Computed values

- gas-phase fragmentation of the PbH2⁻ anion to PbH⁻ and atomic hydrogen: ωB97M-V//ωB97X-D3(BJ) (remark: not checked against measurements) dissociation energy at 0 K 2.37 eV
- gas-phase dissociation GaF3(NHMe2)⁺ (in loosely held pieces) → GaF3⁺ + HNMe2: ωB97M-V//ωB97X-D3(BJ) (remark: not checked against measurements) dissociation energy at 0 K 6.08 eV
- gas-phase dissociation SiCl2(NEtMe)⁻ → SiCl2⁻ + NEtMe: ωB97M-V//ωB97X-D3(BJ) (remark: not checked against measurements) dissociation energy at 0 K 3.41 eV
- gas-phase dissociation Zn(NHMe)2⁺ → Zn(NHMe)⁺ + NHMe: ωB97M-V//ωB97X-D3(BJ) (remark: not checked against measurements; a ground state's spin is unsure) dissociation energy at 0 K 3.06 eV
- gas-phase dissociation HfCl2(NEtMe)⁺ (rearranged) → HfCl2⁺ + NEtMe: ωB97M-V//ωB97X-D3(BJ) (remark: not checked against measurements) dissociation energy at 0 K 5.17 eV
- gas-phase reaction Si(NCO)3⁻ → Si(NCO)2 + NCO⁻: ωB97M-V//ωB97X-D3(BJ) (remark: not checked against measurements) dissociation energy at 0 K 2.55 eV
- gas-phase dissociation BMe(OMe)2⁺ → BMe(OMe)⁺ + OCH3: ωB97M-V//ωB97X-D3(BJ) (remark: not checked against measurements) dissociation energy at 0 K 1.40 eV
- gas-phase dissociation Ni(iPr-amd)⁻ (rearranged) → Ni + iPr-amd⁻, iPr-amd: N,N'-diisopropylacetamidinato: ωB97M-V//ωB97X-D3(BJ) (remark: not checked against measurements; spin-contaminated; lacks the spin-orbit correction) dissociation energy at 0 K 1.86 eV
- gas-phase dissociation GaMe2(iPr)⁺ → GaMe(iPr) + CH3⁺: ωB97M-V//ωB97X-D3(BJ) (remark: not checked against measurements) dissociation energy at 0 K 5.23 eV
- gas-phase dissociation Hf(NMe2)(OH)3⁺ → Hf(NMe2)(OH)2 + OH⁺: ωB97M-V//ωB97X-D3(BJ) (remark: not checked against measurements) dissociation energy at 0 K 11.22 eV
- splitting of the free CuCl⁺ molecular ion into a singly charged copper cation and a neutral chlorine atom: ωB97M-V//ωB97X-D3(BJ) (remark: not checked against measurements) dissociation energy at 0 K 1.45 eV
- gas-phase H-loss channel [CH2CN]⁺ → [CHCN]⁺ + H, parent molecule: cyanomethyl radical: ωB97M-V//ωB97X-D3(BJ) (remark: not checked against measurements) dissociation energy at 0 K 4.80 eV
- gas-phase dissociation MoCl3(NMe2)⁺ → MoCl2(NMe2)⁺ + Cl: ωB97M-V//ωB97X-D3(BJ) (remark: not checked against measurements) dissociation energy at 0 K 3.47 eV
- gas-phase dissociation MoMeCl4⁺ (rearranged) → MoCl4 + CH3⁺: ωB97M-V//ωB97X-D3(BJ) (remark: not checked against measurements) dissociation energy at 0 K 2.68 eV
- the gas-phase dissociation ZrCl(OMe)2⁻ → Zr(OMe)2⁻ + Cl: ωB97M-V//ωB97X-D3(BJ) (remark: not checked against measurements) dissociation energy at 0 K 5.37 eV
- gas-phase dissociation SiH2(OEt)⁻ → SiH(OEt) + H⁻: ωB97M-V//ωB97X-D3(BJ) (remark: not checked against measurements) dissociation energy at 0 K 2.80 eV
- gas-phase dissociation GaBr3(C2H4)⁻ → GaBr2(C2H4)⁻ (as loosely held pieces) + Br: ωB97M-V//ωB97X-D3(BJ) (remark: not checked against measurements) dissociation energy at 0 K 2.58 eV
- the gas-phase dissociation AcOtBu⁻ (in loosely held pieces) → CH3C(O)OC(CH3)2⁻ + CH3, parent molecule: tert-butyl acetate: ωB97M-V//ωB97X-D3(BJ) (remark: not checked against measurements; the ion is at best metastable) dissociation energy at 0 K 2.99 eV
- the gas-phase dissociation AsEt⁻ → As⁻ + C2H5: ωB97M-V//ωB97X-D3(BJ) (remark: not checked against measurements) dissociation energy at 0 K 2.26 eV
- H-atom loss from the weakly bound gas-phase complex CH2FBr⁻ to give CHFBr⁻: ωB97M-V//ωB97X-D3(BJ) (remark: not checked against measurements) dissociation energy at 0 K 3.47 eV
- gas-phase dissociation SeH(OiPr)⁺ → SeH + OiPr⁺ (rearranged): ωB97M-V//ωB97X-D3(BJ) (remark: not checked against measurements; the ion is at best metastable) dissociation energy at 0 K -0.68 eV
- gas-phase dissociation GeCl2(OEt)⁻ → GeCl(OEt) + Cl⁻: ωB97M-V//ωB97X-D3(BJ) (remark: not checked against measurements) dissociation energy at 0 K 1.77 eV
- dissociation of GaCl(OH)2⁺ into GaCl(OH)⁺ and OH in the gas phase: ωB97M-V//ωB97X-D3(BJ) (remark: not checked against measurements) dissociation energy at 0 K 1.18 eV
- gas-phase dissociation BH(OEt)⁺ → BH⁺ + OEt: ωB97M-V//ωB97X-D3(BJ) (remark: not checked against measurements; a structure keeps a stray imaginary mode) dissociation energy at 0 K 8.70 eV